Computed values

PBEsol predicts that BaSrZr2O6 (P-6m2, no. 187) has a one-third of the trace of the high-frequency dielectric tensor of 4.580, a direction-averaged n(0) of 2.140 and a birefringence (ne − no) of -0.004.

GW (G₀W₀@HSE06) gives moissanite-6H (SiC) ((0001) biaxial strain, ε = +2.4%) a theoretical direct gap Eg,dir of 4.390 eV. Measurements on unstrained SiC (3C, F-43m) find a smallest direct gap of 5.8 eV (X5v-X1c critical point transition, assigned with band calculation, reflectivity).

LDA gives KTlPb2Cl6 (R3, no. 146) ((10-10) biaxial strain, ε = +3%) an elastic strain energy of 2.104 meV atom⁻¹ and an average of the two in-plane principal stresses (tension taken as positive) of 0.416 GPa.

PBEsol predicts that CuB2O4 (C2/c, no. 15) (remark: not the ground state) has a magnetization M of 0.1 Bohr magnetons per atom.

PBEsol gives NiInCu2 (I-4m2, no. 119) (at the lattice parameters of NiAgCu2) a direction-averaged ρλ of 7.559 10⁻¹⁶ Ω m², a basal-plane resistivity scaling figure of merit (ρ0λ) of 8.056 10⁻¹⁶ Ω m² and a ρ0λ along c of 6.729 10⁻¹⁶ Ω m².

LDA gives NiAl (Pmmn, no. 59) a DOS near EF (about ±0.2 eV) of 0.472 states/eV per atom and an average Fermi velocity of 5.175 10⁵ m/s.

LDA gives SrPdF6 (Fm-3m, no. 225) ((001) biaxial strain, ε = +2%) an elastic strain energy of 6.209 meV atom⁻¹ and an average of the two in-plane principal stresses (tension taken as positive) of 2.864 GPa.

SCAN gives PdIrGe (P4/nmm) (remark: doubtful: it includes the strain energy of another functional's geometry) a formation enthalpy of -0.3 eV atom⁻¹.